Simulation summary

Formula  Space group  Method  Result
monoclinic VBe₂O₃F₃  C2  DFT (LDA)  electronic permittivity 2.81; lowest optical vibration at Γ 49 cm⁻¹; highest vibration at Γ, with the longitudinal shift 1108 cm⁻¹
PbTaF7  P21/m  hybrid DFT (HSE06)  electronic permittivity 2.65; lowest optical vibration at Γ 36 cm⁻¹; highest vibration at Γ, with the longitudinal shift 664 cm⁻¹
vuagnatite (CaAlSiO₅H)  -  DFT (r2SCAN)  electronic permittivity 2.99; lowest optical vibration at Γ 142 cm⁻¹; highest vibration at Γ, with the longitudinal shift 2795 cm⁻¹; mean frequency of the polar vibrations 324 cm⁻¹
monoclinic W₂K₂O₇  P2₁/c  DFT (r2SCAN)  electronic permittivity 3.80; lowest optical vibration at Γ 26 cm⁻¹; highest vibration at Γ, with the longitudinal shift 927 cm⁻¹; mean frequency of the polar vibrations 167 cm⁻¹
tetrarooseveltite (BiAsO₄)  -  DFT (r2SCAN)  electronic permittivity 4.98; lowest optical vibration at Γ 77 cm⁻¹; highest vibration at Γ, with the longitudinal shift 861 cm⁻¹
Hg(SCN)2  C2/m  DFT (r2SCAN)  electronic permittivity 3.78
orthorhombic NaK₃F₄  Fmm2  DFT (r2SCAN)  electronic permittivity 1.91; lowest optical vibration 90 cm⁻¹; highest vibration at Γ, with the longitudinal shift 361 cm⁻¹; frequency of Na with the other atoms held 172 cm⁻¹
monoclinic LiCa₄B₃O₉  Cc  DFT (r2SCAN)  electronic permittivity 2.91; lowest optical vibration 92 cm⁻¹; highest vibration at Γ, with the longitudinal shift 1380 cm⁻¹; polar coupling factor 1/ε∞ − 1/ε0 0.240
orthorhombic BaLiBr₃  Cmcm  DFT (r2SCAN)  electronic permittivity 3.41
orthorhombic TaTiNdO₆  Pmc2₁  DFT (r2SCAN)  electronic permittivity 5.19; lowest optical vibration at Γ -186 cm⁻¹; highest vibration at Γ, with the longitudinal shift 885 cm⁻¹
monoclinic KNaI₂O₆  P2₁  DFT (r2SCAN)  electronic permittivity 3.09; lowest optical vibration at Γ 50 cm⁻¹; highest vibration at Γ, with the longitudinal shift 826 cm⁻¹; mean frequency of the polar vibrations 82 cm⁻¹
orthorhombic MgCa₅P₄  Pnma  DFT (r2SCAN)  electronic permittivity 7.28
Cs2KBiBr6  P21/c  DFT (r2SCAN)  electronic permittivity 3.14
cubic BiNaO₃  Fd3̄m  DFT (r2SCAN)  electronic permittivity 4.61; lowest optical vibration 79 cm⁻¹; highest vibration at Γ, with the longitudinal shift 697 cm⁻¹; frequency of Na in step with its own copies 129 cm⁻¹
monoclinic InTeCl  Pm  DFT (r2SCAN)  electronic permittivity 5.43
orthorhombic WNbRbO₆  Imma  DFT (r2SCAN)  electronic permittivity 5.03; lowest optical vibration at Γ -169 cm⁻¹; highest vibration at Γ, with the longitudinal shift 957 cm⁻¹
orthorhombic MgBaH₂F₂  Cmc2₁  DFT (r2SCAN)  electronic permittivity 3.03
orthorhombic Na₃BO₃  Cmc2₁  DFT-PBEsol  electronic permittivity 2.51; lowest optical vibration at Γ 91 cm⁻¹; highest vibration at Γ, with the longitudinal shift 1316 cm⁻¹; polar coupling factor 1/ε∞ − 1/ε0 0.274
tetragonal HfSrN₂  P4/nmm  DFT (r2SCAN)  electronic permittivity 5.98; lowest optical vibration at Γ 78 cm⁻¹; highest vibration at Γ, with the longitudinal shift 775 cm⁻¹; mean frequency of the polar vibrations 106 cm⁻¹
rhombohedral Bi₂PbCs₂Te₅  R3m  DFT (r2SCAN)  electronic permittivity 11.26
Pt₂Bi₂O₇ pyrochlore  -  DFT-PBEsol  electronic permittivity 9.98; lowest optical vibration at Γ 30 cm⁻¹; highest vibration at Γ, with the longitudinal shift 633 cm⁻¹; mean frequency of the polar vibrations 79 cm⁻¹
monoclinic MgNaPO₄  P2₁  DFT (r2SCAN)  electronic permittivity 2.29
TbB3O6  C2/c  DFT (r2SCAN)  electronic permittivity 3.16
tetragonal NbO₅P  P4/n  DFT (r2SCAN)  electronic permittivity 3.81; lowest optical vibration at Γ 69 cm⁻¹; highest vibration at Γ, with the longitudinal shift 1227 cm⁻¹; mean frequency of the polar vibrations 335 cm⁻¹
KCuAu2S2  P21/m  DFT-PBEsol  electronic permittivity 6.99; lowest optical vibration at Γ 28 cm⁻¹; highest vibration at Γ, with the longitudinal shift 412 cm⁻¹; frequency of K in step with its own copies 72 cm⁻¹
monoclinic NbO₂F  Cc  DFT (r2SCAN)  electronic permittivity 4.59
trigonal HfCs₂F₆  P3̄m1  DFT (r2SCAN)  electronic permittivity 2.29
trigonal HfNa₂F₆  P3̄m1  DFT (r2SCAN)  electronic permittivity 1.98; lowest optical vibration at Γ -123 cm⁻¹; highest vibration at Γ, with the longitudinal shift 618 cm⁻¹
BaSr3N2Cl2  R3m  DFT (r2SCAN)  electronic permittivity 4.50
monoclinic HfMgAc₂O₆  P2₁/c  hybrid DFT (HSE06)  electronic permittivity 4.12; lowest optical vibration at Γ 51 cm⁻¹; highest vibration at Γ, with the longitudinal shift 782 cm⁻¹; mean frequency of the polar vibrations 117 cm⁻¹
tetragonal AlRbO₂  I4̄2d  DFT (r2SCAN)  electronic permittivity 2.71; lowest optical vibration 65 cm⁻¹; highest vibration at Γ, with the longitudinal shift 941 cm⁻¹; width of negative permittivity between 770 and 1250 cm⁻¹ 66 cm⁻¹
tetragonal In₂ZnTe₄  I4̄  DFT-PBEsol  electronic permittivity 10.81; lowest optical vibration at Γ 49 cm⁻¹; highest vibration at Γ, with the longitudinal shift 192 cm⁻¹